DFT results

| Crystal | Symmetry | Functional | Result |
|---|---|---|---|
| SrAuZn2Ga | Imm2 | r2SCAN | quadrupole coupling size (Au) 124 MHz; highest NQR line (Au) 70.4 MHz |
| ScMg8Au6 | R-3 | r2SCAN | quadrupole coupling size (Au) 145 MHz; highest NQR line (Au) 73.7 MHz |
| Ca4RuIr2 | C2/m | r2SCAN | quadrupole coupling size (Ir) 219 MHz; highest NQR line (Ir) 109 MHz |
| KHgIn3 | I4mm | r2SCAN | quadrupole coupling size (Hg) 156 MHz; highest NQR line (Hg) 77.8 MHz |
| NbPd2Pt | Pmmn | r2SCAN | quadrupole coupling size (Pd) 4.80 MHz; highest NQR line (Pd) 1.28 MHz; field gradient Vzz (Pt) 19.6 ×10²¹ V/m²; field gradient's asymmetry (Pt) 0.65 |
| K2Au2Se3 | C2/c | r²SCAN+rVV10 | quadrupole coupling size (Au) 659 MHz; highest NQR line (Au) 329 MHz |